DFT results

monoclinic O$_{2}$Zr, defect pair of aluminum on the zirconium site and silicon on the zirconium site, charge 0, spin 1/2, about C1 symmetry, nucleus: Zr with 7 O at 2.04 to 2.36 Å, 2.16 Å from the atom with the most spin
functional: hybrid DFT (HSE06)
remark: a lower, rearranged state exists
⁹¹Zr quadrupole coupling constant C$_{Q}$: 30.2 MHz
asymmetry of the EFG tensor: 0.79
spin density integrated over the atom's Voronoi cell: -0.005 electrons
atomic s spin population ρ$_{s}$ (PAW sphere): -0.002 electrons
d-orbital spin population in the atom's PAW sphere: -0.004 electrons